[HSE06 on r2SCAN+rVV10 geometries] rock salt Ga0.75Sc0.25N with compensating vacancies on 4.17% of the cation sites and compensating vacancies on 4.17% of the N sites, fully relaxed Ga34Sc12N46 supercell, one special quasi-random structure (remark: not checked against measurements): highest filled level relative to the wurtzite phase's (aligned at the anions) = 0.17 eV, lowest empty level relative to the wurtzite phase's (aligned at the anions) = 0.21 eV
[HSE06 ΔSCF on r2SCAN+rVV10 geometries] Si(100)-(2×1), with one H on each dimer atom, surface Si atom (bonded to 3 Si, and to Si of the adsorbate; level with the adsorbate-free surface's top heavy atom) beside the adsorbed product of the step Si-H* + Si(nPr)(OMe)3 → Si-Si(nPr)(OMe)2* + MeOH, coverage 0.85 per nm² (remark: its lab check passed, but had no case like this; the product may have lower forms): core-level Si 2p3/2 binding energy (from the vacuum level of the adsorbate-free surface, calibrated to one measured line) = 103.89 eV, core-level Si 2p3/2 binding-energy shift (relative to the substrate's own line) = -0.02 eV
[detailed balance with unit sticking on optB88-vdW//rev-vdW-DF2] AlHCl2 adsorbed on the Al/Ir termination of IrAl(110) (remark: the same calculation in rev-vdW-DF2 missed its lab check on binding energies; a bond is so stretched that an adsorbate may be little more than its pieces): log10 of the desorption rate constant in s⁻¹ (200 °C) = -14.0, log10 of the desorption rate constant in s⁻¹ (300 °C) = -8.7, log10 of the desorption rate constant in s⁻¹ (400 °C) = -5.0
[ωB97M-V//ωB97X-D3(BJ)] gas-phase ligand exchange MoH2Cp2 + SiH2Cl2 → MoHCp2Cl + SiH3Cl (remark: not checked against measurements): reaction enthalpy at 298 K = 34.0 kJ/mol, Gibbs energy of reaction at 100 °C and 1 bar = 35.0 kJ/mol, Gibbs energy of reaction at 200 °C and 1 bar = 35.5 kJ/mol, Gibbs energy of reaction at 300 °C and 1 bar = 36.0 kJ/mol, Gibbs energy of reaction at 400 °C and 1 bar = 36.6 kJ/mol
[ωB97M-V/C-PCM//B3LYP-D4] Ge–H bond cleavage in the germanium cluster model Ge(GeH3)3-H by HF2⁻ in aqueous solution, reactants plus 3 explicit H2O, etchant conc. 1 M, direct non-adduct route (remark: this method missed its lab check): Gibbs energy of the reactant complex relative to the separated reactants (25 °C) = 44.5 kJ/mol, Gibbs energy of the transition state relative to the separated reactants (Ge-F forms, Ge-H breaks and H transfer, 25 °C) = 141.4 kJ/mol, Gibbs energy of the product complex relative to the separated reactants (25 °C) = 27.5 kJ/mol
[rev-vdW-DF2//r2SCAN+rVV10] HfOF2 in the amorphous phase, reaction HfCl2* + 2 F* → Hf vacancy + HfF2Cl2(g) at a top Hf atom (originally bonded to 6 F), 1.39 nm² slab cell (remark: not checked against measurements; one site of one small amorphous model): desorption energy of the etch product = 2.15 eV
[HSE06 hybrid DFT] V_O + N near the interface of a-Al2O3 on a-InGaZnO4, at a depth of 0.2 Å in amorphous InGaZnO4 from interface 1 (remark: one site in one model; the glass itself may hold the carrier; includes a wider rearrangement of the stack; this method missed its lab check): transition level above valence band of amorphous InGaZnO4 (+4/+2) = 1.83 eV, transition level above valence band of amorphous InGaZnO4 (+2/0) = 2.34 eV, transition level above valence band of amorphous InGaZnO4 (+2/-1) = 2.29 eV
[rev-vdW-DF2//r2SCAN+rVV10] bare Mo(110), reaction [C5H7O2]* + MoO2Br2 → Br* + [C5H7O2]MoO2Br* at a full inhibitor layer of acetylacetone (enol) (bound by Hacac → C5H7O2* + ½ H2; 3.3 per nm²), 1.54 nm² cell (remark: not checked against measurements; from a constrained structure, not a true saddle; the true top may be higher): transition-state energy (relative to the separated reactants) = 0.62 eV
[r2SCAN+rVV10] wurtzite-type AlN with zinc substituted on 8.33% and titanium on 8.33% of the cation sites, (0001) thin film under +1% biaxial strain, one quasirandom Al40Zn4Ti4N48 supercell, monodomain state (remark: not checked against measurements): piezoelectric constant e33 = 1.98 C/m², piezoelectric constant e31 = -0.53 C/m², piezoelectric constant e15 = -0.20 C/m², piezoelectric constant e31,f of a clamped film = -1.27 C/m²
[harmonic transition-state theory on optB88-vdW//rev-vdW-DF2] the reaction cyclo[CCH(O)CHCHCH]* + O* → cyclo[CCCH(O)CHCH]* + OH* on Ru(10-15) (remark: the same calculation in rev-vdW-DF2 missed its lab check on barriers): log10 of the forward rate constant in s⁻¹ (200 °C, per site at unit coverages) = -3.0, log10 of the forward rate constant in s⁻¹ (300 °C, per site at unit coverages) = -0.2, log10 of the forward rate constant in s⁻¹ (400 °C, per site at unit coverages) = 1.7, log10 of the backward rate constant in s⁻¹ (300 °C, per site at unit coverages) = 1.5
[LAK on r2SCAN geometries] amorphous InZnO_x (In/Zn = 1/3), O atom (bonded to 2 In and 2 Zn at 1.92 to 2.18 Å) (the higher in coupling of 2 such), quenched structure 1, no defects (remark: such values missed their lab check; a learned potential made the glass): quadrupole coupling C_Q of ¹⁷O = 1.57 MHz
[LAK on r2SCAN geometries] amorphous GaZnO_x (Ga/Zn = 2/1), Ga atom (neighbours O at 1.82, 1.87, 1.88 and 2.26 Å; H at 1.79 Å; nearest metal Zn at 2.90 Å; 1.76 Å from the defect) at an O vacancy holding one H (charge +1; as H on metal; the missing O was bonded to 3 Ga; nearest metals Ga at 1.8 Å, Ga at 2.0 Å, Ga at 2.3 Å, Zn at 3.2 Å and Ga at 3.3 Å) (remark: such values missed their lab check; a learned potential made the glass; the sign means little, as η is near 1): quadrupole coupling C_Q of ⁷¹Ga = -17.2 MHz, field-gradient asymmetry η = 0.99
[r2SCAN+rVV10] free-standing (0001)-cut membrane of corundum-structured Al2O3 (R-3c) comprising 5 cationic layers, indexing cell: 4.8 × 4.8 × 13.0 Å, adsorbates: none (remark: not checked against measurements): surface energy (mean of both faces) = 2.2 J/m2, energy relative to the bulk α (corundum, R-3c) phase = 525.0 meV per cation, magnitude of the difference between its faces' vacuum levels = 0.01 eV
[HSE06 hybrid DFT] Sb3SiZr5 [P63/mcm], cell and coordinates from the r²SCAN meta-GGA: mean Fermi velocity = 4.54 ×10⁵ m/s
[HSE06 on r2SCAN geometries] a-In–Ga–Zn–O with cation ratio In:Ga:Zn = 1:3:6, O atom (bonded to 1 Ga and 3 Zn; 2.48 Å from the defect) at an O vacancy (charge 0; the missing O was bonded to 1 Ga and 3 Zn; nearest metals Zn at 1.5 Å, Zn at 1.6 Å, Zn at 1.9 Å, Ga at 2.6 Å and Zn at 3.1 Å) (remark: such values missed their lab check; a learned potential made the glass; includes a lasting rearrangement of the glass; the sign means little, as η is near 1): quadrupole coupling C_Q of ¹⁷O = -2.25 MHz
[HSE06 + Boltzmann transport with a constant mean free path] BaPd2P2 [P4/mmm], r2SCAN structure (remark: not checked against measurements): transverse orbital magnetoresistance Δρ/ρ (averaged over three axes, with field times mean free path at 100 T nm) = 0.39 %, transverse orbital magnetoresistance Δρ/ρ (averaged over three axes, with field times mean free path at 1000 T nm) = 13 %, longitudinal orbital magnetoresistance Δρ/ρ (averaged over three axes, with field times mean free path at 100 T nm) = 0.11 %, longitudinal orbital magnetoresistance Δρ/ρ (averaged over three axes, with field times mean free path at 1000 T nm) = 2.3 %
[PBEsol + Boltzmann transport with a constant mean free path] ClHLu [R-3m], cell and coordinates from the r²SCAN meta-GGA (remark: the same calculation in r2SCAN missed its lab check; without dispersion, so weakly bound layers or chains may lie too far apart; so anisotropic that a polycrystal's value can lie far from the mean; numerically unsure, as it hardly conducts in one direction): apparent carrier density from the size of the mean Hall coefficient at 295 K = 0.138 ×10²² cm⁻³
[RPBE] hexagonal close-packed titanium, interstitial nitrogen atom (N(i)), ground-state configuration along the migration path (remark: the same calculation in PBEsol missed its lab check): relaxation volume = 4.3 Å³
[ωB97M-V//PBE0-D3(BJ)] gas-phase reaction BiH2(NEt2) → BiH + HNEt2 (remark: not checked against measurements; spin-orbit coupling is treated only roughly): reaction enthalpy at 298 K = -30.2 kJ/mol, Gibbs energy of reaction at 298 K and 1 bar = -72 kJ/mol, Gibbs energy of reaction at 500 K and 1 bar = -100 kJ/mol, Gibbs energy of reaction at 700 K and 1 bar = -128 kJ/mol
[HISS] regular C–C bond in the near-interface region of SiO2-covered 4H-SiC polar surfaces (structural model 4), 1.1 Å into the 4H-SiC from interface 1, the Si face, (0001), of 4H-SiC against SiO2, total charge 0, reaction: C-C + HCl → C-Cl + H-C (remark: one path at one site in one model; not checked against measurements): energy of the initial state relative to the neutral site alone and HCl in the gas = 1.10 eV, energy of the final state relative to the neutral site alone and HCl in the gas = 5.32 eV
[PBE0-D3(BJ)//ωB97X-D3(BJ)] gaseous HfCl(OMe)3, name: chlorotrimethoxohafnium (remark: not checked against measurements; the ion is at best metastable; a dipole-bound anion wouldn't show in this basis): adiabatic electron affinity = -0.26 eV
[r2SCAN+rVV10//rev-vdW-DF2] SiO* + * → O* + Si* on Al-terminated Al3Ta(110), with * a surface site (remark: the same calculation in rev-vdW-DF2 missed its lab check): activation barrier from the adsorbed reactant = 0.13 eV, energy of the transition state relative to the gas-phase reactant = -2.38 eV
[r2SCAN+rVV10 with HSE06 band edges] hexagonal boron nitride, germanium dopant on a boron site (Ge(B)) (remark: this method missed its lab check): highest stable charge = 1 e, lowest stable charge = -1 e
[r2SCAN ΔSCF on HSE06 geometries] a-Al2O3/a-SiO2 stack, O atom (bonded to 3 Al at 1.73 to 1.88 Å; 3.7 Å from the defect's centre; 5.4 Å into the amorphous Al2O3 from the interface) at an O vacancy (charge 0; 4.4 Å into the amorphous Al2O3 from the interface) in a stack (remark: atoms' shifts narrowly missed their lab check; one small model of the interface; includes a wider rearrangement of the stack; atoms move off their sites): core-level O 1s binding-energy shift (relative to the mean line inside the amorphous Al2O3 without the defect) = -0.39 eV